amorphous Si₄₄O₆₆ (SiOₓ, x = 1.5), reaction Si-O + H2O → Si-OH + H-O of one molecule with one Si-O bond, one site chosen for a low TS energy: bond length 1.65 Å, Si under attack bound to 3 O and 1 Si, departing O bound to 2 Si, ∠Si–O–Si = 121° by r²SCAN+rVV10 (remark: the glass is a bond-switching model; the highest of 2 saddles) → zero-point correction to the transition-state energy (relative to the free gas and the empty glass) 0.00 eV
Sn₇La₃ (Cmmm), at the r2SCAN equilibrium geometry, lattice constants ordered a < c < b by LAK + Boltzmann transport with a constant mean free path (remark: the same calculation in r2SCAN missed its lab check) → ordinary weak-field Hall coefficient at 295 K (negative if electron-like) (field along a) 3.05 ×10⁻¹⁰ m³/C, ordinary weak-field Hall coefficient at 295 K (negative if electron-like) (field along b) -7.16 ×10⁻¹⁰ m³/C, ordinary weak-field Hall coefficient at 295 K (negative if electron-like) (field along c) 8.90 ×10⁻¹⁰ m³/C, ordinary weak-field Hall coefficient at 295 K (negative if electron-like) (averaged over directions) 1.60 ×10⁻¹⁰ m³/C
zinc-blende Ge₀.₅Si₀.₅, Ta dopant on a Ge site, ordered cell, defect charge -1, 2S = 2 by DFT-r2SCAN → displacement of Ta from the lattice site 0.00 Å
Rh (Fm3̄m), complex of two aluminum atoms replacing two rhodium atoms, 108-site supercell, pair separation 4.66 Å, lattice-site separation 4.66 Å, 2 common host neighbors by RPBE on rescaled r²SCAN geometries (remark: the same calculation in r2SCAN missed its lab check on indium's pairs in Cu and Ag) → binding energy (positive if they attract) -0.026 eV
amorphous phase of In-Ga-Zn-O with 5:1:3 cation stoichiometry, Zn atom (bonded to 5 O; 3.91 Å from the defect) at an O vacancy holding one H (charge +1; as H on metal; the missing O was bonded to 2 In and 2 Zn; nearest metals Zn at 1.7 Å, In at 2.5 Å, In at 2.7 Å, Zn at 2.8 Å and Ga at 3.1 Å) by HSE06 on r²SCAN geometries (remark: such values missed their lab check; a learned potential made the glass; includes a lasting rearrangement of the glass) → quadrupole coupling C_Q of ⁶⁷Zn -17.1 MHz
β-Si3N4 (P63/m), interstitial O, charge -2, no free-carrier scattering, 1e20 defects/cm³, averaged over directions by PBEsol (partly with r²SCAN force constants) + T-matrix and Boltzmann transport (remark: the same calculation in r2SCAN missed its lab check on dopants that give free carriers; the defect's scattering is probably a little low; this method makes the pure crystal's conductivity far too high) → lattice thermal conductivity at 200 K 135 W/(m K), lattice thermal conductivity at 400 K 69.5 W/(m K), lattice thermal conductivity at 600 K 47.8 W/(m K)
third transition state in the aqueous cleavage of the B-O bond of B(OH)F-OSi(OH)3 (a cluster model of borosilicate glass) by acid hydrolysis with H3O⁺, 3 further explicit waters, etchant at 1 mol/L, associative path; at this point: B-O breaks by B3LYP-D4/C-PCM → B-O distance (bond to the leaving group) 1.906 Å, magnitude of the imaginary frequency 177 cm-1
insertion reaction TiBr₄ + SiCl₂ → Ti(SiBrCl₂)Br₃ in the gas phase by r²SCAN-D4//ωB97X-D3(BJ) (remark: the same calculation in ωB97M-V missed its lab check on transition metals' reaction enthalpies) → reaction enthalpy at 298 K -74.0 kJ/mol
sphalerite-structure AlN:(Zn,Hf) with 25 at.% Zn and 25 at.% Hf relative to all cations, zero stress, one Al₂₄Zn₁₂Hf₁₂N₄₈ special quasirandom structure (SQS) by DFT (LDA) (remark: not checked against measurements) → energy relative to the wurtzite phase 47.9 meV per formula unit
HfSiO₄ (amorphous), one N2 molecule, at the migration bottleneck of one glass model, inside a ring with 2 Hf, 6 Si and 8 O members, centred 1.5 Å from the nearest atom before gas insertion, tightest contact 2.46 Å from guest N to host O by r²SCAN on r²SCAN+rVV10 geometries (remark: not checked against measurements; a learned potential made the glass; bonds of the glass change) → barrier to permeation (highest point of the easiest path through the glass, relative to the free gas) 1.42 eV, barrier to diffusion (highest point of the easiest path through the glass, relative to the lowest site) 1.54 eV
fluorite CaF₂, Ca vacancy, lowest formation energy configuration for each q by DFT-r2SCAN (remark: the supercell may bias an open shell's anisotropy; not checked against measurements) → slope of the formation energy with tensile biaxial strain in the (001) plane (charge -1, Fermi level at the valence band top, minimum over orientations) -130 meV/%, slope of the formation energy with tensile biaxial strain in the (001) plane (charge -1, Fermi level at the valence band top, maximum over orientations) -49 meV/%, slope of the formation energy with tensile strain under uniaxial stress along [110] (charge -1, Fermi level at the valence band top, minimum over orientations) -37 meV/%, slope of the formation energy with tensile strain under uniaxial stress along [110] (charge -1, Fermi level at the valence band top, maximum over orientations) -12 meV/%
α-cristobalite SiO2(101) with 4.9 single silanols per nm², reaction O-SiMe3* + H → O-SiMe2* + CH4 (ligand's removal by a hydrogen atom; following O-H* + SiMe3(NMe2) → O-SiMe3* + HNMe2; the grafted Si is bonded to one O of the surface), 1.63 nm² cell by r²SCAN+rVV10 → H-C distance at the transition state (a bond that the reaction forms) 1.41 Å, Si-C distance at the transition state (a bond that the reaction breaks) 2.21 Å, lower bound on the transition state's imaginary frequency 891 cm-1
aqueous [PdCl3(H2O)]⁻, square planar, singlet by B3LYP-D4/C-PCM with no outer waters → highest harmonic wavenumber 3787 cm-1
amorphous In-Ga oxide (In:Ga = 1:1), O atom (bonded to 3 In and 1 Ga; 2.33 Å from the defect) at an O vacancy (charge +2; the missing O was bonded to 1 In and 3 Ga; nearest metals In at 2.0 Å, Ga at 2.3 Å, Ga at 2.5 Å, Ga at 2.6 Å and Ga at 2.9 Å) by LAK on r²SCAN geometries (remark: such values missed their lab check; a learned potential made the glass) → quadrupole coupling C_Q of ¹⁷O 2.70 MHz
ordered Hf₀.₅Zr₀.₅O₂ (Pc), Hf vacancy, polar orthorhombic phase, alternating Hf/Zr (001) layers, charge state -2 by DFT-r2SCAN (remark: such values missed their lab check, which had only other elements) → initial-state Zr 3d binding-energy shift from the perfect crystal (one atom 3.3 Å from the defect's centre) -0.50 eV, initial-state Zr 3d binding-energy shift from the perfect crystal (one atom 3.4 Å from the defect's centre, the 3rd highest in value of 3 sorts there) -0.64 eV, initial-state Zr 3d binding-energy shift from the perfect crystal (one atom 3.4 Å from the defect's centre, the 2nd highest in value of 3 sorts there) -0.45 eV, initial-state Zr 3d binding-energy shift from the perfect crystal (one atom 3.4 Å from the defect's centre, the highest in value of 3 sorts there) -0.23 eV
TiSi₂ (Fddd), (011) cleavage, C54 cell with b < a < c, bulk layer spacing d = 2.08 Å at the cleavage plane, two mixed Ti–Si surfaces by DFT-r2SCAN (remark: r2SCAN probably overstates the clean faces' magnetism) → largest atomic magnetic moment (at a rigid opening of 2.6 Å) 0.20 μB, largest atomic magnetic moment (at a rigid opening of 3.6 Å) 0.22 μB, largest atomic magnetic moment (rigidly separated, far apart) 0.22 μB
aqueous Ga(OH)₂(H₂O)-PH₂ + HF reaction (Ga–P cleavage, GaP cluster model), microsolvated by 6 extra waters, 1 mol/L etchant, metal binds the entering ligand first by ωB97M-V/C-PCM//B3LYP-D4 (remark: this method missed its lab check; the metal has fewer neighbors than in many solids, so may react far more easily than its film; the metal may hold too few waters; ωB97M-V's barriers on metals are below measured ones) → Gibbs energy barrier at 25 °C (largest rise from the reactants or any minimum reached first) 77.3 kJ/mol, log10 of the Eyring rate per bond in s⁻¹ (25 °C, 1 mol/L of etchant) -0.7
amorphous TiO₂ with 4.1 OH/nm², tricarbonyl(trimethylenemethane)ruthenium adsorbed on a full inhibitor layer of 3-hexyne (bound by hexyne + H* → C6H11*; 2.7 per nm²), less one molecule per cell,, 1.46 nm² supercell by HSE06-D3(BJ)//r²SCAN+rVV10 (remark: not checked against measurements; one patch of a glass that a learned potential made) → molecular adsorption energy (negative if bound) -0.74 eV
amorphous phase of In-Ga-Zn-O with 1:2:1 cation stoichiometry, In atom (neighbours O at 2.05, 2.13, 2.15, 2.17, 2.23 and 2.63 Å; nearest metal Ga at 3.12 Å; 3.2 Å from the defect) at interstitial H (charge 0; as H on metal; nearest metals Zn at 1.8 Å, Ga at 2.2 Å, In at 3.2 Å, In at 3.3 Å and Ga at 3.3 Å) by DFT-r2SCAN (remark: a learned potential made the glass; the structure isn't a minimum in HSE06; this method's Ga and In couplings were 30 to 70% too small in two measured radicals; the isotropic part lacks core polarization; this form is never the stable one in HSE06) → isotropic ¹¹⁵In hyperfine coupling -20.5 MHz, principal ¹¹⁵In hyperfine value (smallest in size) -20.1 MHz, principal ¹¹⁵In hyperfine value (middle in size) -20.3 MHz, principal ¹¹⁵In hyperfine value (largest in size) -21.1 MHz
interstitial Ag in amorphous W₃₆Si₁₄N₅₀, optimized from starting points in the largest free-volume pockets, avg. over sites by RPBE on r²SCAN geometries (remark: not checked against measurements; a learned potential made the glass) → solution energy (against bulk Ag) 1.28 eV
amorphous HfO₂ with 6.7 OH/nm², reaction MoCl5 → MoCl4* + Cl*, 1.19 nm² supercell by r²SCAN+rVV10 (remark: not checked against measurements; one patch of a glass that a learned potential made; other bonds change too) → reaction energy (from the separated reactants to the adsorbed products) -3.57 eV
amorphous phase of In-Ga-Zn-O with 4:1:1 cation stoichiometry, In atom (neighbours O at 2.05, 2.15, 2.17 and 2.30 Å; H at 1.86 Å; nearest metal Zn at 3.42 Å; 1.86 Å from the defect) at an O vacancy holding one H (charge +1; as H on metal; the missing O was bonded to 2 In and 1 Ga; nearest metals In at 2.0 Å, In at 2.2 Å, Ga at 2.9 Å, In at 3.3 Å and In at 3.9 Å) by LAK on r²SCAN geometries (remark: such values missed their lab check, which had only other elements; a learned potential made the glass; includes a lasting rearrangement of the glass) → quadrupole coupling C_Q of ¹¹⁵In -251 MHz, field-gradient asymmetry η 0.64
Ta (Im-3m), Si on Ta's site at the 1/2⟨111⟩ edge dislocation, Burgers vector 1/2⟨111⟩, line along ⟨112⟩, glide plane (110), one defect per 8.0 Å of line by DFT-PBEsol → distance from Si to its nearest atom (in the bulk) 2.82 Å, Löwdin charge of Si (in the bulk) -0.32 e
La in place of Hf paired with a vacancy of O at the 180° domain wall on (100) in polar orthorhombic (Pca21) Hf0.5Zr0.5O2, with the tetragonal pattern kept and the polar layers in register, cations ordered in planes that alternate along c, charge +1, defect at (0, 0, 0) and (0.25, -0.25, 0.25) of the non-polar parent's cell, 3-fold O site, one defect per 51 Å² of wall, wall moving with oxygen staying in its cation tetrahedron by LDA on r²SCAN+rVV10 geometries (remark: not checked against measurements; depends on the cell's width) → barrier for the same area of wall without the defect 0.293 eV